compound, space group, method, calculated band gap Eg [eV]
C18H17BrO4, P-1, HSE06, 2.81
TiNb6Mo3 intermetallic, P21/m, r²SCAN, 0.00